According to rev-vdW-DF2, the SiI adsorbate on the Co/Si-terminated CoSi2(110) facet (remark: this method missed its lab check) has a formation energy relative to SiH4(g), HI(g) and H2(g) of -1.80 eV.

At the r²SCAN+rVV10//rev-vdW-DF2 level, surface-bound CH3N(CH2)CH2 on aluminum-terminated Ni2Al3(10-11) (remark: the same calculation in rev-vdW-DF2 missed its lab check) shows a formation energy relative to CH4(g), NH3(g) and H2(g) of 1.64 eV.

According to r²SCAN, Ga vacancy point defect near the junction of GaN(0001) and Al0.25Ga0.75N lattice-coherent with it in the plane (6.1 Å into the Al0.25Ga0.75N from interface 2, the N face, (000-1), of GaN against Al0.25Ga0.75N, at a site bonded to 4 N, Fermi level at the VBM of GaN, against α-Ga) (remark: one site in one model; not checked against measurements) has a ΔH_f (q = 0) of 7.44 eV, a ΔH_f (q = -1) of 8.30 eV, a ΔH_f (q = -2) of 9.52 eV and a ΔH_f (q = -3) of 11.12 eV.

According to HSE06 (relaxed in HSE06), an O vacancy in amorphous In-Ge oxide (In:Ge = 5:1) (mean over sites, Fermi level at the conduction band minimum, against ½O2) (remark: a learned potential made the glass; not checked against measurements) has a charged-state formation energy (q = +2) of 2.34 eV.

At the DD-PBE0 level, interstitial oxygen in amorphous indium gallium zinc oxide (In:Ga:Zn = 1:2:1) (at a site where it rests at charge 0 as a peroxide ion, with O bonded to In at 2.11 Å, In at 2.21 Å, and O bonded to Zn at 2.03 Å, Zn at 2.21 Å, In at 2.25 Å, Fermi level at the conduction band minimum, against ½O2) (remark: a learned potential made the glass; not checked against measurements, and a related check on crystals missed; a single hole may be bound too weakly; one site in one model) shows a charged-state formation energy (q = -1) of 0.01 eV.

According to r²SCAN+rVV10//rev-vdW-DF2, BH2 on the (111) face of rhodium precovered by N,N′-dimethylacetamidinate at 2.5 per nm² (1.57 nm² cell, Me-amd: N,N'-dimethylacetamidinate) (remark: the same calculation in rev-vdW-DF2 missed its lab check on clean surfaces; the slab's lower magnetic state isn't used) has an E_form using BH3 gas and H2 gas as references of -2.51 eV.

According to HISS, V_O near the a-La2O3/a-HfO2 interface (3-coordinated site (all Hf) in a-HfO2, 3.2 Å away from interface 2, E_F at the top of the a-La2O3 valence band, μ set by molecular O2) (remark: one site in one model; not checked against measurements) has a ΔH_f (q = +1) of 2.63 eV, a ΔH_f (q = 0) of 6.59 eV, a ΔH_f (q = -1) of 11.17 eV and a ΔH_f (q = -2) of 16.08 eV.

According to r²SCAN, interstitial O close to the interface of Al2O3 on the Ga-terminated (001) surface of GaAs (0.7 Å into the GaAs from interface 2, the lower cation-terminated (001) face of GaAs against Al2O3, bonded to 4 Al at charge 0, bonded to 2 Al at charge -2, Fermi level at the VBM of GaAs, against O2 molecules) (remark: one site in one model; its depth differs with its charge; not checked against measurements) has a ΔH_f (q = -2) of -0.81 eV.

According to RPBE//rev-vdW-DF2, SiH2CH3 adsorbed on Si-terminated IrSi(011) (axes b < a < c) with 5.1 F per nm² adsorbed beforehand (1.57 nm² surface supercell) (remark: the same calculation in rev-vdW-DF2 missed its lab check on clean surfaces) has a formation energy relative to CH4(g), SiH4(g) and H2(g) of -0.55 eV and a change in adsorption energy relative to the clean surface (positive = weaker binding) of 0.02 eV.

According to optB88-vdW//rev-vdW-DF2, SiH3SiH2 on Si-terminated TaSi2(10-12) with a preadsorbed CH3 density of 7.9 × 10¹⁴ cm⁻² (1.53 nm² surface supercell) (remark: the same calculation in rev-vdW-DF2 missed its lab check on clean surfaces; the surface itself rearranges; the layer rearranges into a higher form than its reference, and a lower one may exist; an adsorbed state may be short-lived; the layer has a lower arrangement that the search missed) has an E_form using SiH4 gas and H2 gas as references of -0.56 eV.

According to HISS, a near-interface O vacancy at SiO2 on fully relaxed Si0.25Ge0.75(001) (depth 4.4 Å in a-SiO2 from interface 2, 2-fold Si-coordinated site, E_F = E_V(Si0.25Ge0.75), O2 molecule as reference) (remark: one site in one model; not checked against measurements) has a ΔH_f (q = 0) of 5.63 eV.

According to HSE06, an O vacancy holding one H in amorphous In-W oxide (In:W = 5:1) (mean over 3 sites with 2 In around the site, Fermi level at the conduction band minimum, against ½O2 and ½H2) (remark: a learned potential made the glass; not checked against measurements; single trapped electrons weren't searched, and may be lower in hybrids) has a charged-state formation energy (q = +1) of 3.19 eV.

According to optB88-vdW//rev-vdW-DF2, CH3CH2O on Ru(0001) precovered with C5HF6O2 (hfac) at 1.3 per nm² (1.59 nm² cell, hfac: hexafluoroacetylacetonate) (remark: the same calculation in rev-vdW-DF2 missed its lab check on clean surfaces) has a formation energy relative to CH4(g), H2O(g) and H2(g) of 0.37 eV.

At the HSE06 level, interstitial H near the interface of Al2O3 on In-terminated InAs(001) (0.1 Å into the amorphous Al2O3 from interface 2, the lower cation-terminated (001) face of InAs against Al2O3, bonded to 1 O at charge +1, bonded to 1 O at charge -1, Fermi level at the VBM of InAs, against H2 molecules) (remark: one site in one model; includes a wider rearrangement of the stack; the H stays a proton, with its electrons on the stack's own atoms; an unsure charge correction; not checked against measurements) shows a ΔH_f (q = -1) of 0.05 eV.

At the HSE06 (relaxed in HSE06) level, a-InGaZnO (In:Ga:Zn = 10:1:1) with one O atom replaced by F (½F2 and ½O2 reservoirs, electron chemical potential at the CBM, O site with Ga/Zn/In bonds of 1.83/1.94/2.13 Å in the defect-free cell) (remark: a learned potential made the glass; not checked against measurements; one site in one model; may include the glass's own relaxation; includes a lasting rearrangement of the glass; the glass itself moved as HSE06 relaxed it) shows a charged-state formation energy (q = +1) of -1.72 eV.

At the HISS level, P vacancy point defect near the junction of InP(001) and In0.5Ga0.5As lattice-coherent with it in the plane (8.2 Å into the InP from interface 1, at a site bonded to 4 In, Fermi level at the VBM of In0.5Ga0.5As, against black P) (remark: one site in one model; not checked against measurements) shows a ΔH_f (q = +1) of 2.64 eV, a ΔH_f (q = 0) of 3.54 eV and a ΔH_f (q = -1) of 4.27 eV.

According to optB88-vdW//rev-vdW-DF2, ZrCpCl adsorbed on Al-terminated D023-ZrAl3(110) (remark: the same calculation in rev-vdW-DF2 missed its lab check) has a ΔE_form (ref. Zr(s), CH4(g), HCl(g), H2(g)) of 1.61 eV.

According to optB88-vdW//rev-vdW-DF2, Hf(NH3)I4 adsorbed on Hf/N-terminated HfN(100) (remark: the same calculation in rev-vdW-DF2 missed its lab check) has a ΔE_form (ref. Hf(s), HI(g), NH3(g), H2(g)) of -11.24 eV.

According to HSE06, a Si vacancy near the interface of Si3N4 on Si(001) (5.4 Å into the Si from interface 1, at a site bonded to 4 Si, Fermi level at the VBM of Si, against Si) (remark: one site in one model; not checked against measurements) has a ΔH_f (q = +2) of 3.56 eV, a ΔH_f (q = +1) of 3.43 eV, a ΔH_f (q = 0) of 3.30 eV, a ΔH_f (q = -1) of 4.26 eV and a ΔH_f (q = -2) of 5.38 eV.

At the r²SCAN level, a C vacancy near the interface of SiO2 on the polar faces of 4H-SiC (model 3) (1.2 Å into the 4H-SiC from interface 1, the Si face, (0001), of 4H-SiC against SiO2, at a site bonded to 4 Si, Fermi level at the VBM of 4H-SiC, against graphite) (remark: one site in one model; not checked against measurements) shows a ΔH_f (q = 0) of 4.22 eV and a ΔH_f (q = -1) of 6.54 eV.

According to r²SCAN, interstitial oxygen in amorphous indium zinc oxide (In:Zn = 1:3) (site where the defect resides as a peroxide in charge state 0, first O coordinated by Zn (1.98, 2.04, 2.42 Å), second O by Zn (1.98, 2.04 Å), Fermi level at the conduction band minimum, relative to ½O2) (remark: a learned potential made the glass; not checked against measurements, and a related check on crystals missed; one site in one model; includes a lasting rearrangement of the glass) has a charged-state formation energy (q = -2) of -0.39 eV.

At the rev-vdW-DF2 level, the SiH2OC(CF3)(CHC(CF3)(O)) adsorbate on Ir(100) (remark: this method missed its lab check) shows a formation energy with gas-phase H2O, CH4, SiH4, HF and H2 molecules as reference of 6.10 eV.

According to RPBE//rev-vdW-DF2, COOH adsorbed on Mo(321) precovered with 3.6 N(CH3)2 per nm² (1.11 nm² cell) (remark: the same calculation in rev-vdW-DF2 missed its lab check on clean surfaces) has a formation energy relative to H2O(g), CH4(g) and H2(g) of 1.74 eV and a change in adsorption energy relative to the clean surface (positive = weaker binding) of 0.52 eV.

At the r²SCAN level, substitutional Ga on the Si site near the interface of SiO2 on the polar faces of Al0.25Ga0.75N (3.7 Å into the amorphous SiO2 from interface 1, the metal face, (0001), of Al0.25Ga0.75N against SiO2, at a site bonded to 4 O, Fermi level at the VBM of Al0.25Ga0.75N, against α-Ga and Si) (remark: one site in one model; not checked against measurements) shows a ΔH_f (q = -1) of 5.22 eV.

According to optB88-vdW//rev-vdW-DF2, Rh(CH2CHCH2)(CO)(ads) on (Al,Rh)-terminated RhAl(110) with AlCl(ads) already present at 4.9 nm⁻² (1.01 nm² surface supercell) (remark: the same calculation in rev-vdW-DF2 missed its lab check on clean surfaces; an adsorbed state may be short-lived) has a ΔE_form (ref. Rh(s), CH4(g), H2O(g), H2(g)) of 2.96 eV and a change in adsorption energy relative to the clean surface (positive = weaker binding) of -0.35 eV.

According to r²SCAN+rVV10//rev-vdW-DF2, the Al(CH3)2/IrAl(110) adsorption system (Al/Ir-terminated, 3.9 Al/nm² preadsorbed) (1.02 nm² surface supercell) (remark: the same calculation in rev-vdW-DF2 missed its lab check on clean surfaces) has a formation energy E_f with respect to solid aluminum and gaseous CH4 and H2 of -0.34 eV and a change in adsorption energy relative to the clean surface (positive = weaker binding) of 0.30 eV.

According to rev-vdW-DF2, CHCHCCHC adsorbed on Si-terminated HfSi(210) (axes b < c < a) (remark: this method missed its lab check) has an E_form using CH4 gas and H2 gas as references of 5.45 eV.

At the HSE06+D3(BJ) level, interstitial H near the interface of h-BN on monolayer MoS2 (3.6 Å into the h-BN from interface 2, bonded to 1 N at charge +1, bonded to 2 B at charge -1, Fermi level at the VBM of monolayer MoS2, against H2 molecules) (remark: one site in one model; includes a wider rearrangement of the stack; not converged with the cell's size; not checked against measurements) shows a ΔH_f (q = -1) of 4.46 eV.

According to HSE06, interstitial hydrogen in amorphous indium antimony oxide (In:Sb = 5:1) (average for 5 sites where 1 In and 1 Sb surround the hydroxyl oxygen, Fermi energy at the conduction band edge, chemical potential set by ½H2) (remark: a learned potential made the glass; not checked against measurements) has a charged-state formation energy (q = +1) of -1.29 eV.

According to DD-PBE0, self-trapped holes (a peroxide at charge +2) in amorphous InGaZnO4 of low density (5.53 g/cm³) (VBM O site, atoms within a few Å, initial coordination Ga at 1.95 Å and Zn at 1.97/2.04/2.08 Å, E_F = CBM, reference: perfect film) (remark: a learned potential made the glass; not checked against measurements, and a related check on crystals missed; a single hole may be bound too weakly; one site in one model; includes a lasting rearrangement of the glass; a lower form of another sort isn't counted) has a charged-state formation energy (q = +1) of 2.64 eV.

According to r²SCAN+rVV10//rev-vdW-DF2, TiCl adsorbed on Al-terminated Al3Ti(110) precovered with 10.7 C per nm² (1.4 nm² cell) (remark: the same calculation in rev-vdW-DF2 missed its lab check on clean surfaces; the surface itself rearranges; an adsorbed state may be short-lived; the layer has a lower arrangement that the search missed; may include a further rebuilding of the surface) has a formation energy E_f with respect to solid titanium and gaseous HCl and H2 of -3.94 eV.

According to r²SCAN, nitrogen vacancy near the Al2O3/Al0.25Ga0.75N(0001) interface (3.5 Å into the Al0.25Ga0.75N from interface 2, the N face, (000-1), of Al0.25Ga0.75N against Al2O3, at a site bonded to 4 Ga, Fermi level at the VBM of Al0.25Ga0.75N, against N2 molecules) (remark: one site in one model; not converged with the cell's size; not checked against measurements) has a ΔH_f (q = +3) of 0.46 eV.